First-principles data

DFT (r2SCAN) predicts that Ca3Co8B6 (Fmmm) has a N(EF) of 0.36 per eV per atom.
DFT (r2SCAN) predicts that VCr3Al (Cm) has a N(EF) of 0.63 per eV per atom.